Computed values

crystal, space group, theory, theoretical band gap [eV]
ZnRu2Y5, I4/mcm, r²SCAN, 0.00
Fe2ZrYGe2C, Cm, r²SCAN, 0.00
Ti2HfSe6, P-31m, HSE06, 0.35
AuScTe2, P21/c, HSE06, 1.13
HgTlPF6, Cm, HSE06, 2.86
BaMn2O9P2, C2, GW (G0W0@r2SCAN), 3.71
CuRh9Nb2, P4/mmm, r²SCAN, 0.00
Rh2Co2Zr7, Imm2, r²SCAN, 0.00
CoPt14Cu, Amm2, r²SCAN, 0.00
SrCa2NpN4, Imma, HSE06, 2.05
Rh4Mg3La, P4/mmm, r²SCAN, 0.00
RbTl2Al3F12, R-3m, HSE06, 6.82